Computed values

Compound & Symmetry & System & Method & Remark & Result & experiment \\
\hline
GeVCSn & No. 9 & at p = 5 GPa & DFT-HSE06 & - & theoretical Eg 0.00 eV & - \\
Y2PdAuAl4 & Amm2 & - & DFT-r2SCAN & - & λep 0.264; electronic mean free path ℓ at room temperature 12.48 nm & - \\
Na3TeO3F3 & No. 146 & at p = 6 GPa & HLE17 & - & theoretical lowest direct bandgap 3.405 eV & - \\
Ti3SnN2 & No. 194 & - & MS-PBEl & - & average DOS within approximately ±0.4 eV of the Fermi level 0.531 states/eV per atom & - \\
Ba2Tl2O5 & Ima2 & +1.2% biaxial strain in the (001) plane & DFT-HSE06 & - & strain energy per atom 2.404 meV per atom; average of the two in-plane principal stresses (tension taken as positive) 1.745 GPa & - \\
LiTlS & No. 156 & - & DFT-PBEsol & - & elastic stiffness coefficient c13 11.59 GPa; elastic stiffness coefficient c33 16.45 GPa; elastic stiffness coefficient c44 5.10 GPa; Poisson's ratio (Hill) 0.313; polycrystalline longitudinal sound velocity 2.180 km s⁻¹; polycrystalline transverse sound velocity 1.138 km s⁻¹ & - \\
MgCd3Zn2Se6 & No. 156 & - & HSEsol & - & theoretical Eg 1.70 eV & - \\
Ti3WAu2 & No. 123 & - & PBEsol+SOC & doubtful & maximum local spin moment 0.677 μB & - \\
HSbS2 & No. 12 & ε_biax = +0.8% in the (010) plane & rVV10 & without LO-TO splitting & maximum zone-center phonon frequency (no LO-TO splitting) 2496 cm^-1 & - \\
CaLaIrNi & Amm2 & - & r2SCAN+rVV10 & doubtful: it includes the strain energy of another functional's geometry & enthalpy of formation -0.39 eV per atom & - \\
SrCoO6Br & P312 & +1% uniaxial strain along [0001] & DFT-r2SCAN & - & lowest optical phonon frequency at Γ (imaginary shown as negative) 122.5 cm^-1; orientationally averaged electronic relative permittivity εr,∞ 5.080; static refractive index n(0) averaged over directions 2.254 & - \\
SnGeSi & No. 12 & ε_biax = -0.8% in the (100) plane & PET-OMAD-S (machine-learned potential) & - & lowest optical phonon frequency at Γ (imaginary shown as negative) 50.66 cm^-1 & - \\
Y3NiAg2 & P4/mmm & - & DFT-PBEsol & without LO-TO splitting & maximum zone-center phonon frequency (no LO-TO splitting) 173 cm^-1 & - \\
MgYCu2Si2 & P-3m1 & - & PET-OMat-S (machine-learned potential) & - & shear modulus (VRH average) 56.44 GPa; Hill-averaged Young's modulus 140.4 GPa; elastic stiffness coefficient c11 210.7 GPa; elastic stiffness coefficient c12 67.54 GPa; elastic stiffness coefficient c13 50.45 GPa; elastic stiffness coefficient c33 110.9 GPa & - \\
Ba2CdF6 & No. 164 & - & DFT-PBEsol & without LO-TO splitting & maximum zone-center phonon frequency (no LO-TO splitting) 435 cm^-1 & - \\
Pd2Cd5Au & No. 65 & - & DFT-PBEsol & - & average DOS within approximately ±0.2 eV of the Fermi level 0.331 states/eV per atom & - \\
SrMn2As2 & No. 164 & - & DFT-r2SCAN & not the ground state; doubtful: it relaxed to a cell whose proportions differ from the given one's by over 8% & lowest optical phonon frequency at Γ (imaginary shown as negative) 89.17 cm^-1 & - \\
CsZnP & No. 194 & - & DFT (LDA) & - & theoretical lowest direct bandgap 0.491 eV & - \\
4H-stannic sulfide & - & - & sX-LDA & - & theoretical lowest direct bandgap 2.038 eV & SnS2 (CdI2 type, P-3m1): smallest direct gap 2.88 eV (single crystal, forbidden direct transitions, optical absorption) \\
Ba4PN & P2/m & - & optB86b-vdW & doubtful: it includes the strain energy of another functional's geometry & enthalpy of formation -0.68 eV per atom & - \\
In2O3 & Pnnm & - & DSH & - & theoretical lowest direct bandgap 3.435 eV & In2O3 (cubic, Ia-3): band gap 2.8 eV (direct) \\
CdZnGe2Bi4 & No. 82 & ε_biax = -4.5% in the (001) plane & MACE-MPA-0 (machine-learned potential) & without LO-TO splitting & maximum zone-center phonon frequency (no LO-TO splitting) 171 cm^-1 & - \\
TiCo2Pt & No. 123 & - & WC & - & average DOS within approximately ±0.2 eV of the Fermi level 0.894 states/eV per atom; Fermi-surface average of vF 2.400 10⁵ m/s; spin polarization near the Fermi level -72.41 %; maximum local spin moment 1.103 μB & - \\
Zn2Hg2Se3Te & No. 156 & - & DFT-HSE06 & - & enthalpy of formation -0.52 eV per atom & - \\
CoNi8 & No. 139 & - & vdW-DF2 & - & average DOS within approximately ±0.2 eV of the Fermi level 1.588 states/eV per atom; spin polarization near the Fermi level -78.89 %; maximum local spin moment 1.780 μB & - \\
LaAuPd2 & No. 160 & keeping the LaAuCu2 lattice & DFT-HSE06 & - & average DOS within approximately ±0.2 eV of the Fermi level 0.393 states/eV per atom; Fermi-surface average of vF 5.226 10⁵ m/s & - \\
RbAgInF6 & No. 5 & - & PET-MAD-S 1.6 (machine-learned potential) & - & lowest optical phonon frequency at Γ (imaginary shown as negative) 56.20 cm^-1 & - \\
ScInW2N6 & No. 6 & ε_biax = -2% in the (100) plane & DFT-r2SCAN & - & lowest optical phonon frequency at Γ (imaginary shown as negative) 59.02 cm^-1 & - \\
CsCl2 & No. 12 & keeping the CsBr2 lattice & DFT-HSE06 & without LO-TO splitting & maximum zone-center phonon frequency (no LO-TO splitting) 463 cm^-1 & - \\
CoAl2 & No. 189 & - & PET-OMat-S (machine-learned potential) & - & incompressibility 136 GPa & - \\
Ag2LiGaF6 & No. 225 & - & DFT-r2SCAN & without LO-TO splitting & maximum zone-center phonon frequency (no LO-TO splitting) 571 cm^-1 & - \\
CaMg3Sb2N6 & No. 1 & - & PET-OMat-S (machine-learned potential) & - & atomic volume 14.8 Å³ per atom & - \\